Computed values

[PET-OMat-S (machine-learned potential)] C15 HfMo₂, titanium on the hafnium site, 1 out of 8: substitution energy = 0.55 eV
[DFT-PBE] trigonal CdHg₂S₃ (space group P3m1), copper on the cadmium site, 1 out of 4 (remark: doubtful): substitution energy = 1.42 eV
[DFT-PBEsol] rhombohedral Ti₄C₃N (space group R3̄m), chlorine on the nitrogen site, 1 out of 4 (remark: doubtful: it includes the strain energy of another functional's geometry): substitution energy = 3.41 eV
[DFT-r2SCAN] rhombohedral KRb₂Au₃Sb₂ (space group R3̄m), strontium on the potassium site, 1 out of 4 (remark: doubtful): substitution energy = 0.47 eV
[DFT-PBEsol] rhombohedral K₄ZnAsP (space group R3m), aluminum on the zinc site, 1 out of 4: substitution energy = 0.92 eV
[DFT-r2SCAN] tetragonal LaIrSi₃ (space group I4mm), strontium on the lanthanum site, 1 out of 5: substitution energy = 1.14 eV
[DFT (LDA)] Al4P3As (space group R3m), Ge substituting for As, 1 in 4 (remark: doubtful: it includes the strain energy of another functional's geometry): substitution energy = 1.75 eV
[DFT-r2SCAN] Pb2Sn4Se3Te3 (space group P2/m), Au substituting for Sn (site 2 of 2), 1 in 8 (remark: doubtful: the cells may differ in a second way, such as a distortion that only some of them made, so their differences needn't come from the stated change): substitution energy = 1.01 eV
[PBE+D3(BJ)] rhombohedral MgZn₅O₆ (space group R3), lithium on the zinc site (site 1 of 3), 1 out of 20 (remark: doubtful: it includes the strain energy of another functional's geometry): substitution energy = 0.70 eV
[r2SCAN+rVV10] orthorhombic MgZnSiO₄ (space group Imma), boron on the silicon site, 1 out of 8 (remark: doubtful: it includes the strain energy of another functional's geometry): substitution energy = 4.02 eV
[DFT-PBEsol] GeSc2Te4, Pb substituting for Sc in a sheet, 1 in 8: substitution energy = 2.73 eV
[DFT-PBE] tetragonal PtPdSi (space group I4̄m2), silver on the palladium site, 1 out of 8: substitution energy = 1.62 eV
[PET-MAD-S 1.6 (machine-learned potential)] TiPtSe₃Te, phosphorus on the tellurium site in a sheet, 1 out of 6: substitution energy = 0.88 eV
[PBE+D3(BJ)] orthorhombic Ge₃Si (space group Pmn2₁), indium on the silicon site, 1 out of 8 (remark: doubtful: it includes the strain energy of another functional's geometry): substitution energy = 0.71 eV
[DFT-PBEsol] TiSi4C5 (space group R3m), Al substituting for Si (site 2 of 4), 1 in 16 (remark: doubtful): substitution energy = 1.75 eV
[DFT-PBEsol] trigonal MgZnO₂ (space group P3m1), silver on the zinc site, biaxial ε∥ = +3% on (0001), doping level 1/9: substitution energy = 3.73 eV